Formula & Symmetry & System & Theory & Remark & Substitution energy E$_{sub}$ [eV] \\
\hline
BaTiO3 & Amm2 & S substituting for O (next to 2 Ti), 1 in 24 & DFT-PBEsol & - & 3.97 \\
Ag1 Au1 S1 & P2$_{1}$/m & S-site Te, 1/12 substitution & rVV10 & - & 0.45 \\
Mg1 Pt1 Si1 & Pnma & Si-site Al, 1/16 substitution & DFT-r2SCAN & - & -0.40 \\
Cd1 Hg2 S1 Te2 & Imm2 & Hg-site Sb (next to 4 Te), 1/10 substitution & optB88-vdW & doubtful: it includes the strain energy of another functional's geometry & 1.44 \\
Cd2 In1 Li1 Te4 & I$\bar{4}$2m & In-site Sn, 1/4 substitution & DFT-PBEsol & doubtful & 0.85 \\
C1 V3 & Cmcm & C-site Si, 1/6 substitution & DFT-PBEsol & - & 1.20 \\
Al1 O6 Sr2 Zr1 & I4/mmm & O-site S, 1/18 substitution & MACE-MPA-0 (machine-learned potential) & - & 2.50 \\
Ca1 Pt2 Y1 & Fm$\bar{3}$m & Pt-site Ir, 1/16 substitution & DFT-HSE06 & - & 1.20 \\
Ir2 Mn1 Ta1 & P4/mmm & Ta-site Pb, 1/8 substitution & DFT-r2SCAN & doubtful: it includes the strain energy of another functional's geometry & 2.67 \\
Br3 Cd3 Sb1 & Pm & Cd-site Ga (site 1 of 3), 1/12 substitution & DFT-r2SCAN & doubtful & 1.29 \\
Au5 In4 Ni1 & P$\bar{1}$ & In-site Ga (next to 4 Au and 2 Ni), 1/12 substitution & DFT-PBEsol & - & 0.04 \\
Ag2 Pd1 Y3 & P4/mmm & Pd-site Au, 1/4 substitution & vdW-DF-C09 & doubtful: it includes the strain energy of another functional's geometry & -0.05 \\